First-principles data

r2SCAN meta-GGA gives Rb2Ga2SeTe3 in No. 5 a reciprocal of the direction-averaged inverse hole effective mass of 0.561 m₀.

PET-OMAD-S (machine-learned potential) gives tetragonal scheelite bismuth vanadate a Voigt–Reuss–Hill shear modulus of 48.10 GPa, a VRH Young's modulus of 128.6 GPa, a C11 of 199.6 GPa, a C12 of 116.2 GPa, a C13 of 93.48 GPa and a C33 of 178.8 GPa.

MACE-MPA-0 (machine-learned potential) gives Ba2LuAsO6 in No. 225 a lowest optical phonon frequency at Γ (imaginary shown as negative) of 122.3 1/cm.

HSE06 hybrid DFT predicts that GaSc3AlN5 in No. 1 has a theoretical bandgap of 3.97 eV.

HSE06 hybrid DFT predicts that CaBi2O6 in No. 162 ((0001) plane strained biaxially by +0.5%) has a theoretical minimum vertical band gap of 2.971 eV, a strain energy Es of 0.587 meV atom⁻¹ and a mean in-plane stress σ∥ (positive = tensile) of 1.276 GPa.

DFT (PBEsol) gives Ta3MoGeP3 in Amm2 an electron-phonon resistivity at 300 K of 32.1 μΩ cm.

GLLB-SC predicts that MgSnSe3 in No. 148 has a theoretical bandgap of 1.09 eV.

r2SCAN meta-GGA predicts that Ta2NbWRu2 in No. 65 has a unit-cell parameter a of 4.467 Å, a lattice constant b of 13.55 Å, a c of 3.185 Å, a density of 14.48 g/cm³ and an average distance from each atom to its closest neighbor of 2.741 Å.

DFT-LDA predicts that In4Ga2P3As3 in No. 156 has a bulk modulus of 68 GPa.

mBJ predicts that YAuSe2 in No. 166 has an electron band mass of 0.38 m₀.

MACE-MPA-0 (machine-learned potential) predicts that Ag2CuRu in P4mm (remark: without LO-TO splitting) has a highest phonon wavenumber at q = 0 (without LO–TO splitting) of 186 1/cm.

HSE06 hybrid DFT predicts that Cr2InB2 in Cmmm has a θD from the mean sound velocity of 523.9 K.

HISS+SOC gives LaNi2PC in No. 63 an average volume per atom of 14.0 Å3/atom.

vdW-DF2 predicts that GaAl3PAs3 in Cm (-0.5% biaxial strain in the (010) plane) has an average volume per atom of 24.4 Å3/atom.

DFT (PBEsol) gives RbKMgH4 in No. 107 (at p = 20 GPa) (remark: without LO-TO splitting) a highest phonon wavenumber at q = 0 (without LO–TO splitting) of 1836 1/cm.

DFT (PBEsol) predicts that In5AlP6 in Pmm2 (remark: doubtful) has a static dielectric constant κ of 13.4.

SevenNet-l3i5 (machine-learned potential) predicts that SrAu2Zn in No. 166 has a lowest optical phonon frequency at Γ (imaginary shown as negative) of 36.09 1/cm.

r2SCAN meta-GGA predicts that InGaAl2N4 in No. 111 ((110) plane strained biaxially by +2.4%) has a strain energy Es of 15.99 meV atom⁻¹ and a mean in-plane stress σ∥ (positive = tensile) of 9.017 GPa.

r2SCAN meta-GGA gives FeNiCo2Ge8 in No. 71 a density of 6.732 g/cm³, an average distance from each atom to its closest neighbor of 2.285 Å, a unit-cell parameter a of 6.340 Å, a lattice constant b of 7.939 Å, a c of 7.972 Å and an average distance from Fe to its 6 nearest neighbors of 2.280 Å.

DFT (PBEsol) gives ScInAl2N4 in No. 115 ((100) plane strained biaxially by +2.4%) a theoretical bandgap of 1.56 eV.

DFT-LDA gives TiW3CN3 in No. 25 a formation energy from the elements of -0.96 eV atom⁻¹.

r2SCAN meta-GGA gives Au3AgZn2 in No. 123 a DOS within ~0.2 eV of EF of 0.248 states/eV per atom.

DFT-LDA gives HgZn3S3Se in No. 160 (remark: doubtful: it includes the strain energy of another functional's geometry) a formation energy from the elements of -0.67 eV atom⁻¹.

GFN1-xTB (tight binding) predicts that Ge9Si in No. 160 (remark: without LO-TO splitting) has a highest phonon wavenumber at q = 0 (without LO–TO splitting) of 312 1/cm.